First-principles data

Q: What does r2SCAN+rVV10 give for C9H7AgBF4N7 [No. 11]?
A: The calculated minimum direct band gap is 1.97 eV.

Task: estimate the r2SCAN+rVV10 result for Rb2LaPaS4 [P2/m].
Answer: PDOS(EF) of lanthanum 5d orbitals per eV per atom of La 0.34, PDOS(EF) of lanthanum 4f orbitals per eV per atom of La 0.054, PDOS(EF) of protactinium 6d orbitals per eV per atom of Pa 0.68, PDOS(EF) of protactinium 5f orbitals per eV per atom of Pa 1.79 and PDOS(EF) of sulfur 3p orbitals per eV per atom of S 0.038

Task: estimate the r2SCAN+rVV10 result for C4H7N5O [No. 2].
Answer: second-order elastic constant C44 12.4 GPa, second-order elastic constant C55 18.0 GPa, second-order elastic constant C66 18.9 GPa, second-order elastic constant C14 2.5 GPa, second-order elastic constant C15 -10.6 GPa and second-order elastic constant C16 -11.6 GPa

Task: estimate the DFT (r2SCAN) result for Ca2MgReN4 [No. 31].
Answer: conduction-band density-of-states effective mass 2.4 mₑ, electron effective density of states (Nc) at room temperature 9.4e+19 per cm³, energy difference from the first conduction band to the next with the same spin 0.00 eV, effective mass (holes) 2.6 mₑ, density-of-states mass md* for holes 5.9 mₑ and NV (300 K) 3.6e+20 per cm³

Task: estimate the r2SCAN+rVV10 result for SmErIn2Se4 [No. 10].
Answer: E_f -1.49 eV/atom

Q: What does r2SCAN+rVV10 give for C6H12FeN8O8 [No. 2]?
A: The average Fe Bader charge is 1.43 e, the average C Bader charge is 0.93 e, the average O Bader charge is -0.89 e, the average N Bader charge is -0.69 e and the average H Bader charge is 0.47 e.

Task: estimate the DFT (r2SCAN) result for Li4PtRhO6 [No. 5].
Answer: volume per atom 9.1 Å3/atom

Task: estimate the DFT (r2SCAN) result for LiSr2Al(CN2)4 [No. 15].
Answer: me* along [101] 0.54 mₑ, me* along [10−1] 0.88 mₑ and electron effective mass along b 2.0 mₑ

Task: estimate the DFT (r2SCAN) result for SrNiPdAs2 [No. 119].
Answer: absorptive part of the interband relative permittivity at 0.5 eV 26, absorptive part of the interband relative permittivity at 0.75 eV 16, absorptive part of the interband relative permittivity at 1 eV 10, absorptive part of the interband relative permittivity at 1.25 eV 19, absorptive part of the interband relative permittivity at 1.5 eV 15 and absorptive part of the interband relative permittivity at 2 eV 12

Task: estimate the r2SCAN+rVV10 result for LaBiS3 [P21/m].
Answer: average electron effective mass 1.10 mₑ

Task: estimate the DFT (r2SCAN) result for ZrNiGe [No. 62].
Answer: avg. Bader vol. (Zr) 14.0 Å³, avg. Bader vol. (Ni) 13.9 Å³ and avg. Bader vol. (Ge) 18.7 Å³

Q: What does DFT (r2SCAN) give for Na3Ca2TaO6 [No. 70]?
A: The second-order elastic constant C11 is 160 GPa, the second-order elastic constant C12 is 63.6 GPa, the second-order elastic constant C13 is 42.9 GPa, the second-order elastic constant C22 is 148 GPa, the second-order elastic constant C23 is 55.2 GPa and the second-order elastic constant C33 is 212 GPa.

Q: What does hybrid DFT (HSE06) give for GdYBr3 [No. 12]?
A: The calculated minimum direct band gap is 1.05 eV.

Q: What does r2SCAN+rVV10 give for CsRb2BiI6 [R3]?
A: The E_f is -1.21 eV/atom.

Task: estimate the DFT (r2SCAN) result for Sc2ZrO [No. 65].
Answer: real permittivity ε′ at 633 nm -0.54 and dielectric loss factor ε″ at 633 nm wavelength 15

Q: What does r2SCAN+rVV10 give for Bi2Se [P-3m1]?
A: The second-order elastic constant C11 is 82.3 GPa, the second-order elastic constant C12 is 28.2 GPa, the second-order elastic constant C13 is 26.0 GPa, the second-order elastic constant C33 is 35.6 GPa, the second-order elastic constant C44 is 23.0 GPa and the second-order elastic constant C14 is -12.5 GPa.

Q: What does DFT (r2SCAN) give for HfTi2Ni [P4/mmm]?
A: The Hf 5d orbital occupancy per atom is 3.3, the EF-referenced center of mass of the occupied Hf 5d partial DOS is -1.50 eV, the Ti 3d orbital occupancy per atom is 2.9, the EF-referenced center of mass of the occupied Ti 3d partial DOS is -1.63 eV, the Ni 3d orbital occupancy per atom is 8.8 and the EF-referenced center of mass of the occupied Ni 3d partial DOS is -2.45 eV.

Task: estimate the DFT (r2SCAN) result for EuCuSb [No. 194].
Answer: absorptive part of the interband relative permittivity at 0.5 eV 18, absorptive part of the interband relative permittivity at 0.75 eV 9.5, absorptive part of the interband relative permittivity at 1 eV 5.7, absorptive part of the interband relative permittivity at 1.25 eV 2.5, absorptive part of the interband relative permittivity at 1.5 eV 2.5 and absorptive part of the interband relative permittivity at 2 eV 16

Task: estimate the DFT (r2SCAN) result for Cu6OF11 [P1].
Answer: calculated electronic band gap 0.37 eV

Task: estimate the DFT (r2SCAN) result for LaPdPtIn [P-3m1].
Answer: wavelength of the reflectance dip 530 nm and reflectance at the dip 38 %

Task: estimate the DFT (r2SCAN) result for LiMgInMo3O12 [No. 2].
Answer: electron effective mass in a direction tilted 5 degrees from the a axis 2.4 mₑ, electron m* at 11° relative to the a–b plane normal 8.3 mₑ and electron effective mass perpendicular to the ac plane 21 mₑ

Q: What does DFT (r2SCAN) give for FrBi(SeO4)2 [No. 148]?
A: The Bi 6s orbital occupancy per atom is 1.9, the occupied Bi 6s band center relative to the valence band maximum is -7.74 eV, the Bi 6p orbital occupancy per atom is 1.1, the occupied Bi 6p band center relative to the valence band maximum is -4.42 eV, the Se 4p orbital occupancy per atom is 1.4 and the occupied Se 4p band center relative to the valence band maximum is -5.42 eV.

Q: What does r2SCAN+rVV10 give for La3SbSe2 [No. 164]?
A: The PDOS(EF) of lanthanum 5d orbitals per eV per atom of La is 0.64, the PDOS(EF) of lanthanum 4f orbitals per eV per atom of La is 0.14, the PDOS(EF) of antimony 5s orbitals per eV per atom of Sb is 0.002, the PDOS(EF) of antimony 5p orbitals per eV per atom of Sb is 0.082 and the PDOS(EF) of selenium 4p orbitals per eV per atom of Se is 0.054.

Task: estimate the r2SCAN+rVV10 result for AcI3 [No. 176].
Answer: conduction-band density-of-states effective mass 0.67 mₑ, electron effective density of states (Nc) at room temperature 1.4e+19 per cm³, energy separation between the two lowest conduction bands 0.50 eV, effective mass (holes) 1.7 mₑ, density-of-states mass md* for holes 3.5 mₑ and NV (300 K) 1.6e+20 per cm³

Q: What does DFT (r2SCAN) give for La2NiCu3 [No. 25]?
A: The Ni-site Vzz is 4.27 ×10²¹ V/m², the nickel electric field gradient (EFG) asymmetry parameter is 0.28, the modulus of the nickel nuclear quadrupole coupling e²Qq/h is 16.7 MHz and the max. NQR freq. (Ni) is 8.47 MHz.

Q: What does DFT (r2SCAN) give for Sn-119 Mossbauer data on LaCu2Sn [No. 59]?
A: The Sn Mössbauer shift δ (w.r.t. CaSnO3 or SnO2) is 1.61 mm/s, the quadrupolar splitting for Sn is -0.21 mm/s, the Sn-site Vzz is 2.53 ×10²¹ V/m² and the tin electric field gradient (EFG) asymmetry parameter is 0.34.

Task: estimate the DFT (r2SCAN) result for ScZnAl [Immm].
Answer: net magnetic moment μ 0.05 μB per atom

Task: estimate the r2SCAN+U result for CeNiV2O8 [No. 164].
Answer: calculated minimum direct band gap 1.72 eV

Q: What does DFT (r2SCAN) give for Y3Mg3PdAg2 [No. 189]?
A: The bulk modulus B0 is 66 GPa.

Q: What does DFT (r2SCAN) give for K2BrF8 [C2/m]?
A: The volume per atom is 18.0 Å3/atom.

Task: estimate the hybrid DFT (HSE06) result for Cu2HgSnTeS3 [Cm].
Answer: calculated minimum direct band gap 0.52 eV, calculated E_gap with SO coupling 0.49 eV and calculated minimum vertical band gap in the presence of SOC 0.49 eV

Q: What does DFT (r2SCAN) give for KNa2POS3 [No. 8]?
A: The average electron effective mass is 1.60 mₑ.